First-principles data

DFT-HSE06 gives SrZnSO5 (space group C2/c) (remark: without LO-TO splitting) an ω$_{max}$(Γ) of 836 cm⁻¹.